Within PET-OMAD-S (machine-learned potential), orthorhombic SrSn₄Se₅ (strontium tin selenide) (Immm) (under uniaxial strain of -2% in the [010] direction) is found to have a volume per atom of 26.7 Å³/atom.
CsK2Bi (Immm) was studied in HSE, where its volume per atom equals 43.1 Å³/atom.
cubic GaAl₃As₄ (gallium aluminum arsenide) (P-43m) (under biaxial strain of +1.5% in the (001) plane) was studied in r²SCAN, where its volume per atom equals 23.2 Å³/atom.
Within HSE, orthorhombic GaIn₄N₅ (gallium indium nitride) (Imm2) is found to have a volume per atom of 14.6 Å³/atom.
orthorhombic TiMo₂ intermetallic (Fmmm) was studied in GGA-PBEsol, where its volume per atom equals 15.4 Å³/atom.
cubic antiperovskite Mg₃NSb (under biaxial strain of +0.8% in the (001) plane) was studied in SevenNet-0 (machine-learned potential), where its volume per atom equals 17.0 Å³/atom.
orthorhombic HOF (P2₁2₁2₁) was studied in HSE06+D3 (remark: doubtful: two programs disagree under rVV10), where its volume per atom equals 10.0 Å³/atom.
Within MS0, FrLuTe2 (P63/mmc) is found to have a volume per atom of 39.0 Å³/atom.
Within GGA-PBEsol, rhombohedral TaIrCoAl intermetallic (R3m) (under biaxial strain of -1% in the (110) plane) is found to have a volume per atom of 13.9 Å³/atom.
tetragonal Ti₃Pt₂Au intermetallic (P4/mmm) was studied in HSE, where its volume per atom equals 16.0 Å³/atom.
rhombohedral NiMoO₃ (nickel molybdenum oxide) (R-3) was studied in PET-OMat-S (machine-learned potential) (remark: doubtful: it relaxed to a cell whose proportions differ from the given one's by over 8%), where its volume per atom equals 11.2 Å³/atom.
orthorhombic HfTiPd₂W₂ intermetallic (Imm2) was studied in GGA-PBEsol, where its volume per atom equals 16.7 Å³/atom.
TiRuIrPt (Pmmm) was studied in MACE-MPA-0 (machine-learned potential), where its volume per atom equals 14.8 Å³/atom.
tetragonal BeCdO₂ (beryllium cadmium oxide) (P-4m2) was studied in HSE, where its volume per atom equals 10.8 Å³/atom.
Within r2SCAN+rVV10, tetragonal Ti₄AgAl₅ intermetallic (P4/mmm) is found to have a volume per atom of 16.0 Å³/atom.
Within rev-vdW-DF2, monoclinic YScIn₂N₄ (yttrium scandium indium nitride) (C2/m) is found to have a volume per atom of 13.1 Å³/atom.